Computed values

According to PBE, BaC2 (space group Pa-3) has an average volume per atom of 23.4 Å³ per atom.

According to r2SCAN, PrMo₂Si₂C (space group P4/mmm, tetragonal) has a density of 6.86 g/cm^3 and a DOS(EF) of 0.461 per eV per atom.

At the r2SCAN level, HfZrNi₂P₂ (space group P-3m1, trigonal) shows a B0 of 191 GPa.

At the r2SCAN+rVV10 level, ordered MnSe₀.₅S₀.₅ (space group P-6m2, hexagonal) shows a density of 5.07 g/cm^3, an E_hull (compound itself excluded from the hull) of 11 meV per atom and an E_coh of 4.18 eV per atom.